First-principles data

At the r2SCAN level, IrFe4 [I4/m] ((100) plane strained biaxially by -2.4%) shows a density of states within about 0.2 eV of the Fermi level of 0.553 states/eV per atom, a spin polarisation near the Fermi level of 8.16 % and a largest spin moment on one atom of 2.759 μB.
According to HSE06, Ag7Co [Fm-3m] (at the lattice parameters of CoPd7) has a density of states within about 0.2 eV of the Fermi level of 0.232 states/eV per atom, a spin polarisation near the Fermi level of 0.03 % and a largest spin moment on one atom of 2.046 μB.
At the WC level, InPt2 [P63/mmc] ((0001) plane strained biaxially by +2%) shows a density of states within about 0.2 eV of the Fermi level of 0.399 states/eV per atom, an energy relative to the unstrained cell of 17.31 meV/atom and a mean in-plane stress, positive in tension of 7.692 GPa.
According to TASK, MnCa2O4 [I4/mmm] (remark: not the ground state) has a density of states within about 0.2 eV of the Fermi level of 0.288 states/eV per atom, a spin polarisation near the Fermi level of 80.05 % and a largest spin moment on one atom of 2.928 μB. When it is measured, the ordered moment is 2 μB (tetragonal, for Mn, 4.2 K).